First-principles data

GGA-PBEsol run on CdBe2HgTe4 (#82) (remark: doubtful) finished: CBM effective mass = 0.15 mₑ